{"formula": "Al2Ni", "sg": "Fm-3m", "xc": "r²SCAN", "remark": "doubtful", "density of states within about 0.4 eV of the Fermi level [states/eV per atom]": 0.369}